crystal & space group & functional & result \\
\hline
monoclinic K2MgZn2Se4 & C2/m, #12 & r2SCAN+rVV10 shifted to the HSE06 gap & n(0) 2.24; ε_∞ 5.02; refractive index at 589 nm 2.35; birefringence in the long-wavelength limit 0.076; birefringence value (Δn) at λ = 589 nm 0.094; Abbe no. 15 \\
Cs2LiCmI6 & Fm-3m & r2SCAN+rVV10 & fully spin-polarised energy range at the top of the valence band 0.00 eV; conduction band edge splitting ΔE_c between spin channels 0.69 eV \\
monoclinic Fr2BeSe2 & C2/m, #12 & r2SCAN+rVV10 & average QTAIM atomic volume of Fr 47.5 Å^3; average QTAIM atomic volume of Be 3.0 Å^3; average QTAIM atomic volume of Se 48.1 Å^3 \\
tetragonal Mg4Ag3In & P4/mmm, #123 & r²SCAN & silver 4d occupation number per atom 9.9; occupied Ag 4d band center relative to the Fermi level -5.44 eV; indium 5s occupation number per atom 1.7; occupied In 5s band center relative to the Fermi level -5.89 eV; indium 5p occupation number per atom 3.6; occupied In 5p band center relative to the Fermi level -2.76 eV \\